We ran r²SCAN+rVV10 on ordered In<sub>0.75</sub>Al<sub>0.25</sub>Sb(100) surface (P-43m, #215) (outermost layer half a layer of In, subsurface 2 Sb) and found that its tensile surface stress averaged over directions is 0.5 N/m.
When nitrogen incorporated on the selenium sublattice in Sr<sub>2</sub>Zn<sub>2</sub>O<sub>2</sub>SeS (P3m1, #156) is calculated with DFT-HSE06, the transition level above valence band (0/-1) is 1.02 eV and the transition level below conduction band (0/-1) is 2.08 eV.
When the (010) surface of Ru2Ge3 (Pbcn) (ending in Ru over RuGe2) is calculated with DFT-r2SCAN, the surface energy is 2.17 J/m2.
When columbite-type NiV<sub>2</sub>O<sub>6</sub>(010) surface (outermost layer 2 O, subsurface 4 O) is calculated with r²SCAN+U, the filled surface states above valence top is 0.18 eV and the tensile surface stress averaged over directions is -0.9 N/m.